| formula | symmetry | functional | result |
|---|---|---|---|
| Sr2CaScSe4 | P2/m | r2SCAN+rVV10 | magnetisation 0.010 T; spin polarisation at Fermi level 10 % |
| Fe8Al2Si | C2/m | r2SCAN | magnetisation 1.74 T; spin polarisation at Fermi level -37 % |
| Ca3BiO6 | R-3 | r2SCAN | magnetisation 0.077 T; spin polarisation at Fermi level -100 % |
| Ti2VO4 | Fdd2 | r2SCAN+U | magnetisation 0.16 T |
| Rb3Li2ZnF9 | P-3m1 | r2SCAN | magnetisation 0.11 T; spin polarisation at Fermi level -100 % |
| Rb4HgPu3S8 | R-3m | r2SCAN+rVV10 | magnetisation 0.37 T; spin polarisation at Fermi level 100 % |
| Ca3Ni7Pt2 | R-3m | r2SCAN | magnetisation 0.19 T; spin polarisation at Fermi level -51 % |
| Cs3LiCr2Cl9 | C2/m | r2SCAN+U+rVV10 | magnetisation 0.22 T |